At the r2SCAN level, La5Sn3N (space group P63/mcm) shows a 5p-projected electron count per Sn site in the occupied bands of 3.0, an occupied Sn 5p band centre relative to EF of -1.24 eV, a 2p-projected electron count per N site in the occupied bands of 4.0 and an occupied N 2p band centre relative to EF of -2.62 eV.
According to r2SCAN, ErRh₂Ge₂ (erbium rhodium germanide) (space group #139) has a 4p-projected electron count per Ge site in the occupied bands of 2.8 and an occupied Ge 4p band centre relative to EF of -4.10 eV.
At the r2SCAN level, BaPdPtGa (space group R3m) shows a 5p-projected electron count per Ba site in the occupied bands of 6.0, an occupied Ba 5p band centre relative to EF of -13.69 eV, a 4d-projected electron count per Pd site in the occupied bands of 9.4, an occupied Pd 4d band centre relative to EF of -2.98 eV, a 5d-projected electron count per Pt site in the occupied bands of 9.2 and an occupied Pt 5d band centre relative to EF of -3.14 eV.
At the r2SCAN+rVV10 level, TlGdZnSe₃ (thallium gadolinium zinc selenide) (space group #63) shows a 3d-projected electron count per Zn site in the occupied bands of 10, a centre of gravity of the occupied Zn 3d states with respect to the top of the valence band of -6.74 eV, a 4p-projected electron count per Se site in the occupied bands of 4.7 and a centre of gravity of the occupied Se 4p states with respect to the top of the valence band of -2.08 eV.
According to r2SCAN, La₂Zn₄InSi₃ (lanthanum zinc indium silicide) (space group #115) has a 5d-projected electron count per La site in the occupied bands of 2.4, an occupied La 5d band centre relative to EF of -3.24 eV, a 4f-projected electron count per La site in the occupied bands of 0.2, an occupied La 4f band centre relative to EF of -1.81 eV, a 3d-projected electron count per Zn site in the occupied bands of 9.9 and an occupied Zn 3d band centre relative to EF of -8.27 eV.
According to r2SCAN, CaPt₂SnSi (calcium platinum tin silicide) (space group #129) has a 3p-projected electron count per Si site in the occupied bands of 3.0 and an occupied Si 3p band centre relative to EF of -4.26 eV.
According to r2SCAN, intermetallic TmNi₄In (space group #216) has a 5d-projected electron count per Tm site in the occupied bands of 2.5, an occupied Tm 5d band centre relative to EF of -2.98 eV, a 3d-projected electron count per Ni site in the occupied bands of 8.9, an occupied Ni 3d band centre relative to EF of -1.87 eV, a 5s-projected electron count per In site in the occupied bands of 1.2 and an occupied In 5s band centre relative to EF of -6.69 eV.
According to r2SCAN, BiSF (space group P63/mmc) has a 2p-projected electron count per F site in the occupied bands of 5.6 and a centre of gravity of the occupied F 2p states with respect to the top of the valence band of -4.32 eV.
According to r2SCAN, LaNi5Si3 (space group Cmcm) has a 3p-projected electron count per Si site in the occupied bands of 3.1 and an occupied Si 3p band centre relative to EF of -3.95 eV.
According to r2SCAN+rVV10, intermetallic La₃MgBi₅ (space group #193) has a 5d-projected electron count per La site in the occupied bands of 2.1, a 4f-projected electron count per La site in the occupied bands of 0.2, an occupied La 4f band centre relative to EF of -1.09 eV, a 6s-projected electron count per Bi site in the occupied bands of 1.7, an occupied Bi 6s band centre relative to EF of -10.54 eV and a 6p-projected electron count per Bi site in the occupied bands of 3.6.
At the r2SCAN+rVV10 level, NbOF₃ (space group #136) shows a 4d-projected electron count per Nb site in the occupied bands of 2.3, a centre of gravity of the occupied Nb 4d states with respect to the top of the valence band of -3.74 eV, a 2p-projected electron count per O site in the occupied bands of 4.8, a centre of gravity of the occupied O 2p states with respect to the top of the valence band of -1.26 eV, a 2p-projected electron count per F site in the occupied bands of 5.4 and a centre of gravity of the occupied F 2p states with respect to the top of the valence band of -2.94 eV.
According to r2SCAN+rVV10, Sn4TeS3 (space group Pm) has a 5s-projected electron count per Sn site in the occupied bands of 1.8, a centre of gravity of the occupied Sn 5s states with respect to the top of the valence band of -6.26 eV, a 5p-projected electron count per Sn site in the occupied bands of 1.9, a 5s-projected electron count per Te site in the occupied bands of 1.8, a centre of gravity of the occupied Te 5s states with respect to the top of the valence band of -11.48 eV and a 5p-projected electron count per Te site in the occupied bands of 4.3.